Simulation summary

Q: What does PBEsol ΔSCF on r2SCAN+rVV10 geometries give for a surface O atom (bonded to 2 La, and to Zr of the adsorbate; 0.1 Å below the adsorbate-free surface's top heavy atom; one of 2 alike) beside the adsorbed product of the step O-H* + O-Zr(NMe2)3* → (O)2Zr(NMe2)2* + HNMe2 (earlier: Zr(NMe2)4 binds at O-H and loses NMe2 as HNMe2) on hydroxylated hexagonal La2O3(0001), with 10.0 OH per nm² (coverage 0.83 per nm²) (remark: its lab check passed, but had no case like this; one of several forms of this termination; the surface is metastable, as it has a lower form; the substrate's O line converged slowly; the product may have lower forms; a little less sure, as it converged slowly)?
A: The core-level O 1s binding-energy shift (relative to the substrate's own line) is 0.29 eV.

Task: estimate the HSE06 ΔSCF on r2SCAN geometries result for an O atom (neighbours Ga at 1.85 Å (which has 4 O), Zn at 1.96 Å (3 O), In at 2.06 Å (5 O), Zn at 2.43 Å (6 O); 2.9 Å from the defect) at an O vacancy holding two H (charge 0; as two H on metals; the missing O was bonded to 1 In and 2 Zn; nearest metals Zn at 2.0 Å, In at 2.0 Å, Zn at 2.3 Å, In at 3.2 Å and Ga at 3.5 Å) in non-crystalline In–Ga–Zn oxide with [In]:[Ga]:[Zn] = 3:1:2 (remark: not checked against measurements; a learned potential made the glass).
Answer: core-level O 1s binding-energy shift (relative to its element's mean in the defect-free film) 0.48 eV